formula & space group & system & functional & remark & result \\
\hline
tin cadmium telluride SnCdTe2 & P-6m2 & using the SnZnTe2 cell parameters & PBE+D3(BJ) & - & mean NN distance 2.856 Å; mean Cd-site bond distance (CN = 3) 2.755 Å \\
KGe2Br5 & I4/mcm & on the lattice of KSn2Br5 & DFT-r2SCAN & - & mean NN distance 2.690 Å; mean Ge-site bond distance (CN = 8) 3.213 Å \\
Sn2Ti2S5Se3 & Pm & using the Zr2Sn2S5Se3 cell parameters & r2SCAN+D3(BJ) & - & mean NN distance 2.529 Å; mean Ti-site bond distance (CN = 6) 2.528 Å \\
NaCuH2S2 & Pccm & +1% biaxial strain in the (010) plane, other dimensions held & DFT-r2SCAN & - & mean NN distance 1.764 Å; minimum distance from S to its nearest neighbors 1.352 Å; distance from sulfur to the furthest atom in its first coordination sphere 1.352 Å \\
wurtzite magnesium oxide & P63mc & +2.25% (0001) biaxial strain, out-of-plane dimension fixed & DFT-PBE & - & mean NN distance 2.025 Å; minimum distance from O to its nearest neighbors 2.025 Å; distance from oxygen to the furthest atom in its first coordination sphere 2.030 Å \\
cadmium chromium selenide (CdCr2Se4) & Fd-3m & using the CuCr2Se4 cell parameters & DFT-PBE & - & mean NN distance 2.467 Å; mean Cd-site bond distance (CN = 4) 2.508 Å \\
WMoO6 & P4cc & +1% biaxial strain in the (001) plane, other dimensions held & DFT-PBEsol & - & mean NN distance 1.817 Å; minimum distance from O to its nearest neighbors 1.716 Å; distance from oxygen to the furthest atom in its first coordination sphere 1.904 Å \\
Fe3TeO6 & R3 & uniaxial strain ∥ [0001]: +1.5%, transverse dimensions constant & DFT-PBE & - & mean NN distance 2.015 Å; minimum distance from Fe to its nearest neighbors 1.962 Å; distance from iron to the furthest atom in its first coordination sphere 2.162 Å \\
cesium indium niobium oxide CsInNb2O7 & P4/mmm & using the CsLaNb2O7 cell parameters & DFT-r2SCAN & - & mean NN distance 2.105 Å; mean In-site bond distance (CN = 12) 2.654 Å \\
Mn-Fe-Ni compound MnFe2Ni5 & C222 & +3% (001) biaxial strain, out-of-plane dimension fixed & DFT-PBEsol & - & mean NN distance 2.458 Å; minimum distance from Mn to its nearest neighbors 2.478 Å; distance from manganese to the furthest atom in its first coordination sphere 2.603 Å \\
hafnium zirconium carbide HfZrC2 & R-3m & +1.12% [1-100]/[11-20] shear strain & DFT-PBEsol & - & mean NN distance 2.306 Å; minimum distance from C to its nearest neighbors 2.300 Å; distance from carbon to the furthest atom in its first coordination sphere 2.338 Å \\
titanium monoboride (TiB) & Pnma & +1.6% (001) biaxial strain, out-of-plane dimension fixed & DFT-PBEsol & - & mean NN distance 2.090 Å; minimum distance from Ti to its nearest neighbors 2.352 Å; distance from titanium to the furthest atom in its first coordination sphere 2.532 Å \\
ilmenite magnesium titanate & - & uniaxial strain ∥ [11-20]: -3%, transverse dimensions constant & DFT-PBEsol & - & mean NN distance 1.881 Å; minimum distance from Mg to its nearest neighbors 2.005 Å; distance from magnesium to the furthest atom in its first coordination sphere 2.141 Å \\
hafnium zirconium tin sulfide Hf4ZrSnS12 & - & two-dimensional (2D) nanosheet & DFT-PBEsol & - & mean NN distance 2.530 Å; distance between the outermost atomic planes 2.933 Å; unit-cell edge length a 7.225 Å; lattice parameter b 9.559 Å; mean Zr-site bond distance (CN = 6) 2.556 Å \\
Pb2CuIn & P4/mmm & on the lattice of Pt2CuIn & DFT-PBEsol & - & mean NN distance 2.754 Å; mean Pb-site bond distance (CN = 12) 2.781 Å \\
HfSn3O8 & C2/m & +2.4% biaxial strain in the (001) plane, other dimensions held & DFT-PBEsol & - & mean NN distance 2.100 Å; minimum distance from Hf to its nearest neighbors 2.100 Å; distance from hafnium to the furthest atom in its first coordination sphere 2.109 Å \\
europium cadmium arsenide EuCd2As2 & P-3m1 & using the BaCd2As2 cell parameters & DFT-PBEsol & - & mean NN distance 2.844 Å; mean Eu-site bond distance (CN = 6) 3.208 Å \\
SnGe2Te3 & P-3m1 & +4.5% uniaxial strain along [11-20], other dimensions held & DFT-PBEsol & - & mean NN distance 2.992 Å; minimum distance from Ge to its nearest neighbors 2.967 Å; distance from germanium to the furthest atom in its first coordination sphere 3.040 Å \\
VNBr & - & two-dimensional (2D) nanosheet, using the NbNBr cell parameters & DFT-PBE & - & mean NN distance 2.212 Å; distance between the outermost atomic planes 2.357 Å; mean V-site bond distance (CN = 3) 1.969 Å \\
Ge2SbScTe5 & P3m1 & uniaxial strain ∥ [1-100]: +2%, transverse dimensions constant & rev-vdW-DF2 & - & mean NN distance 2.918 Å; minimum distance from Ge to its nearest neighbors 2.882 Å; distance from germanium to the furthest atom in its first coordination sphere 3.169 Å \\
Ge2InSbTe5 & P3m1 & uniaxial strain ∥ [11-20]: +1%, transverse dimensions constant & rev-vdW-DF2 & - & mean NN distance 2.933 Å; minimum distance from In to its nearest neighbors 2.932 Å; distance from indium to the furthest atom in its first coordination sphere 3.152 Å \\
SnSSe & - & two-dimensional (2D) nanosheet, isotropic in-plane strain of -0.8% & DFT-PBEsol & - & mean NN distance 2.615 Å; distance between the outermost atomic planes 3.081 Å; minimum distance from S to its nearest neighbors 2.585 Å; distance from sulfur to the furthest atom in its first coordination sphere 2.585 Å \\
Sc2InGaS6 & Cm & +2% biaxial strain in the (001) plane, other dimensions held & DFT-PBEsol & - & mean NN distance 2.405 Å; minimum distance from In to its nearest neighbors 2.449 Å; distance from indium to the furthest atom in its first coordination sphere 2.839 Å \\
CrAsS4 & - & two-dimensional (2D) nanosheet, isotropic in-plane strain of +2.25% & DFT-r2SCAN & not the ground state & mean NN distance 2.222 Å; distance between the outermost atomic planes 3.576 Å; minimum distance from S to its nearest neighbors 2.151 Å; distance from sulfur to the furthest atom in its first coordination sphere 2.496 Å \\
magnesium cadmium mercury selenide MgCd2Hg3Se6 & P3m1 & uniaxial strain ∥ [1-100]: +3%, transverse dimensions constant & DFT-PBEsol & - & mean NN distance 2.651 Å; minimum distance from Se to its nearest neighbors 2.604 Å; distance from selenium to the furthest atom in its first coordination sphere 2.689 Å \\
lanthanum nickel phosphide LaNi2P2 & I4/mmm & +2.4% [110]/[001] shear strain & DFT-PBE & - & mean NN distance 2.455 Å; minimum distance from Ni to its nearest neighbors 2.300 Å; distance from nickel to the furthest atom in its first coordination sphere 2.323 Å \\
AlBNP & P-6m2 & uniaxial strain ∥ [11-20]: +2%, transverse dimensions constant & PBE+D3(BJ) & - & mean NN distance 1.834 Å; minimum distance from N to its nearest neighbors 1.836 Å; distance from nitrogen to the furthest atom in its first coordination sphere 1.843 Å \\
Al7N2P3As2 & Imm2 & using the Ga7N2P3As2 cell parameters & DFT-PBEsol & - & mean NN distance 2.226 Å; average Al-site bond length (first coordination sphere) 2.244 Å \\
Zn2Cd2Se3Te & Pmm2 & +2.4% [001]/[010] shear strain & DFT-PBE & - & mean NN distance 2.566 Å; minimum distance from Te to its nearest neighbors 2.662 Å; distance from tellurium to the furthest atom in its first coordination sphere 2.815 Å \\
tungsten rhenium sulfide WReS4 & - & two-dimensional (2D) nanosheet, +2% uniaxial strain along the shortest lattice vector, other dimensions fixed & DFT-r2SCAN & - & mean NN distance 2.391 Å; distance between the outermost atomic planes 3.092 Å; minimum distance from Re to its nearest neighbors 2.373 Å; distance from rhenium to the furthest atom in its first coordination sphere 2.405 Å \\
magnesium zinc oxide MgZnO2 & P3m1 & +3.6% (0001) biaxial strain, out-of-plane dimension fixed & DFT-PBE & - & mean NN distance 2.042 Å; minimum distance from Mg to its nearest neighbors 2.043 Å; distance from magnesium to the furthest atom in its first coordination sphere 2.043 Å \\
brannerite-type zinc metavanadate & - & -2.4% (001) biaxial strain, out-of-plane dimension fixed & DFT-r2SCAN & - & mean NN distance 1.736 Å; minimum distance from Zn to its nearest neighbors 1.948 Å; distance from zinc to the furthest atom in its first coordination sphere 2.172 Å \\